Computed values

compound & space group & system & theory & vacuum work function [eV] & expt. \\
\hline
uranium diboride (UB2) & P6/mmm & (10-11) surface plane, 11.0 Å thick & DFT-HSE06 & 3.17 & UB2 (P6/mmm): work function 3.3 eV (thermionic emission) \\
Au3In4Sb2 & Immm & (1 0 0) surface plane, 9.3 Å thick & DFT-PBEsol & 4.23 & - \\